Computed values

DFT (PBE) run on CdCsLaN2 [Cmc21, orthorhombic], (100) facet, 7.4 Å thin film finished: VBM depth below vacuum = 1.92 eV
optB88-vdW run on zirconium triselenide [P21/m, monoclinic], two-dimensional crystal, layer number N = 1 finished: VBM depth below vacuum = 5.42 eV
HSE06+D3(BJ)-ATM run on BiInSe3, Ga-on-In substitution in a sheet, at an equibiaxial in-plane strain of -0.8%, 1 of every 7 replaced (remark: doubtful) finished: VBM depth below vacuum = 6.50 eV
HSE06 hybrid DFT run on zinc-blende gallium antimonide [F-43m, cubic], (110) facet, 11.0 Å thin film finished: VBM depth below vacuum = 4.88 eV [measured: ionisation energy 4.76 eV (single crystal, (110) face, photoelectric threshold)]
r2SCAN+rVV10 run on ClO2PbSb [Cmcm, orthorhombic], (100) facet, 11.4 Å thin film finished: VBM depth below vacuum = 6.38 eV
HSE06@PBE run on molybdenum sulfide selenide [C2/m, monoclinic], two-dimensional crystal, 2-layer-thick film finished: VBM depth below vacuum = 5.42 eV
HSE06 hybrid DFT run on Mo4SSe7, neutral vacant Mo site (next to 6 Se) in a sheet, 36-atom host supercell (remark: doubtful) finished: VBM depth below vacuum = 5.26 eV
rev-vdW-DF2 run on BiGeSbTe4 [R3m, rhombohedral], two-dimensional crystal, layer number N = 1 (remark: doubtful) finished: VBM depth below vacuum = 5.37 eV
revPBE run on S5Se3Sn4, two-dimensional crystal (remark: doubtful) finished: VBM depth below vacuum = 6.08 eV
HSE06@PBE run on β-Si3N4 [P63/m], (0001) surface, 4.4 Å film finished: VBM depth below vacuum = 6.74 eV
DFT (PBE) run on titanium orthosilicate [Pmn21, orthorhombic], (100) facet, 5.7 Å thin film finished: VBM depth below vacuum = 7.37 eV
DFT (PBE) run on Al2GaInN4 [Cm, monoclinic], (010) facet, 6.5 Å thin film finished: VBM depth below vacuum = 5.60 eV
DFT (PBEsol) run on In5N2P3 [R3m, rhombohedral], (11-20) facet, 5.8 Å thin film finished: VBM depth below vacuum = 5.06 eV
HSE06@PBE run on HZO [P-421m, tetragonal], (001) facet, 12.9 Å thin film finished: VBM depth below vacuum = 6.93 eV
DFT (PBEsol) run on cubic indium nitride, (110) facet, 7.1 Å thin film finished: VBM depth below vacuum = 5.32 eV
HSE06@PBE run on ruthenium diselenide [Pa-3, cubic], (001) facet, 5.9 Å thin film finished: VBM depth below vacuum = 5.40 eV
PBE+D3(BJ) run on Mo2S3Se [C2/m, monoclinic], two-dimensional crystal, 2-layer-thick film finished: VBM depth below vacuum = 5.63 eV
HSE06 hybrid DFT run on Ru2SSb2Te [P21, monoclinic], (001) facet, 12.0 Å thin film finished: VBM depth below vacuum = 4.22 eV
optB88-vdW run on MoTe4W [C2/m, monoclinic], two-dimensional crystal, 2-layer-thick film finished: VBM depth below vacuum = 4.84 eV
DFT (PBE) run on Ga2SeS, sheet (remark: doubtful) finished: VBM depth below vacuum = 5.90 eV
DFT-LDA run on W2S3Se [Cm], sheet, 2 layers (remark: doubtful) finished: VBM depth below vacuum = 5.33 eV
DFT-LDA run on 2H-WTe2 [P63/mmc], sheet, 3 layers finished: VBM depth below vacuum = 4.89 eV
DFT-LDA run on GaInSeTe [R3m, rhombohedral], two-dimensional crystal, layer number N = 1 (remark: doubtful) finished: VBM depth below vacuum = 5.09 eV
r2SCAN+rVV10 run on germanium phosphide [C2/m, monoclinic], two-dimensional crystal, 2-layer-thick film (remark: doubtful: the k-mesh, or the interpolation on it, may be too coarse) finished: VBM depth below vacuum = 5.11 eV
r2SCAN+rVV10 run on AlInGaPSb2 [C2221], (110) surface, 17.2 Å film finished: VBM depth below vacuum = 4.69 eV
DFT-LDA run on Hf3SSe4Te, two-dimensional crystal (remark: doubtful) finished: VBM depth below vacuum = 5.51 eV
DFT (PBE) run on In2TeSe, sheet finished: VBM depth below vacuum = 5.20 eV
TPSS run on Al2As5Ga2In [Imm2, orthorhombic], (010) facet, 6.1 Å thin film finished: VBM depth below vacuum = 5.02 eV
DFT-LDA run on antimony telluride [R-3m, rhombohedral], two-dimensional crystal, 3-layer-thick film finished: VBM depth below vacuum = 4.83 eV
DFT (PBEsol) run on Cd2Cl6Hg, neutral vacant Cd site in a sheet, 27-atom host supercell finished: VBM depth below vacuum = 7.85 eV
HSE03 run on TlF, sheet finished: VBM depth below vacuum = 6.30 eV
DFT (PBE) run on As2LiSn2, slab cut parallel to the (11-20) plane, thickness ≈ 8 Å, Zn substituted for the outermost Sn finished: VBM depth below vacuum = 4.54 eV